Calculated properties

BAlN₂ (space group Pmn2₁), (010) facet, 20.2 Å film / r²SCAN / ionization potential 4.8 eV
BiSb₅Te₉ (space group Cm), two-dimensional crystal, 2 layers / PBE+D3(BJ) / ionization potential 4.7 eV
WMoSe4 (space group Cm), sheet, 2 layers / PBE+D3(BJ) (remark: doubtful) / ionization potential 5.0 eV
ordered CuIn₀.₅Al₀.₅O₂ (space group P3̄m1), (112̄0) facet, 7.7 Å film / DFT-LDA / ionization potential 4.9 eV
ordered Mg₀.₅Zn₀.₅O (space group R3̄m), (101̄0) facet, 5.2 Å film / GGA-PBEsol / ionization potential 4.1 eV
rhombohedral Bi2Se3 (space group R-3m), sheet, 3 layers / r²SCAN / ionization potential 5.8 eV
ordered Cd₀.₅Zn₀.₅S (space group R3m), (112̄0) facet, 6.0 Å film / PBE+D3(BJ) / ionization potential 5.9 eV
calcium beryllium arsenide CaBe₂As₂ (space group P3̄m1), (112̄0) facet, 11.4 Å film / HSE / ionization potential 4.3 eV
rutile germanium oxide, (100) facet, 4.4 Å film / HSE06@PBE / ionization potential 10.0 eV
platinum disulphide (space group P3̄m1), two-dimensional crystal, 3 layers / GGA-PBEsol / ionization potential 5.4 eV
PbFCl (space group P6₃/mmc), (112̄0) facet, 8.5 Å film / r²SCAN / ionization potential 7.0 eV
SnPtTeSSe₂, neutral Se on the Pt site (Se_Pt) in a sheet, 36-atom cell / GGA-PBE (remark: doubtful) / ionization potential 5.4 eV
ZnPbCl6, sheet / GGA-PBEsol / ionization potential 7.9 eV
Ga2AlSbAs2 (space group P3m1), (11-20) surface, 8.3 Å film / PBE+D3 / ionization potential 4.9 eV
TlGaGe₂Te₂ (space group R3m), two-dimensional crystal, 1 layer / HSE (remark: doubtful) / ionization potential 4.8 eV
wurtzite aluminium arsenide, (101̄0) facet, 14.0 Å film / DFT-LDA / ionization potential 5.5 eV [experimental value: AlAs (F-43m): ionisation energy 6 eV]
sodium tin phosphide NaSnP (space group P6₃mc), (112̄0) facet, 7.9 Å film / GGA-PBEsol / ionization potential 3.5 eV
ordered Sn₀.₂₅Si₀.₇₅ (space group P3m1), (112̄0) facet, 6.0 Å film, hydrogen-capped / GGA-PBE / ionization potential 5.1 eV
ordered SnPtS₁.₅Se₂.₅, two-dimensional crystal / HSE03 (remark: doubtful) / ionization potential 6.4 eV
HfZrO4 (space group Pmmn), (100) surface, 8.9 Å film / GGA-PBEsol / ionization potential 5.1 eV
silver monoiodide-IV, two-dimensional crystal, 1 layer / PBE+D4 / ionization potential 5.6 eV
monoclinic HfO2 (space group P21/c), (010) surface, 10.3 Å film / GGA-PBEsol / ionization potential 3.7 eV
boron thiophosphate (space group I4̄), (100) facet, 7.9 Å film / PW91 / ionization potential 5.6 eV
Sr₂PH (space group P3m1), (112̄0) facet, 4.4 Å film / GGA-PBEsol / ionization potential 3.2 eV